Calculated properties

tetragonal Ga2GeMgN4 (I-42m) (lattice fixed to that of MgAl2GeN4) was studied in DD-PBE0, where its theoretical direct gap Eg,dir equals 3.984 eV.
triclinic Ba4Bi3O10Sb (P1) was studied in DFT-PBEsol, where its me* equals 0.83 m₀.
AsSeCl (P3m1) was studied in PET-OMat-S+D3(BJ) (machine-learned potential), where its volume equals 24.1 Å³/atom.
tetragonal MgScZr2 (P4mm) was studied in DFT-PBEsol, where its lowest optical phonon frequency at Γ (imaginary shown as negative) equals 93.72 cm-1, its e-ph resistivity at room temperature (I ∥ ab) equals 75.11 uOhm cm, its c-axis resistivity due to electron-phonon scattering at room temperature equals 122.0 uOhm cm, its electron-phonon coupling constant λ equals 0.827 and its mean free path of electrons at room temperature equals 2.112 nm.